Simulation summary

## H2O impurity (one molecule, intact or as two OH) in underdense amorphous InGaZnO$_4$ (4.75 g/cm³), charge 0, as two hydroxyls, with O bonded to Ga at 1.84 Å, In at 2.45 Å, and O bonded to Zn at 1.92 Å, In at 2.25 Å
r2SCAN results
remark: a learned potential made the glass
highest harmonic wavenumber of the defect's atoms, with the host held: 3829 cm-1
mean Bader charge of that O: -1.26 e